First-principles data

At the r2SCAN level, V$_{O}^{×}$ in antifluorite rubidium oxide (Fm$\bar{3}$m) (24-atom cell) shows a mean outward shift of the defect site's first shell of neighbours of 0.180 Å and a largest shift of a host atom of 0.180 Å.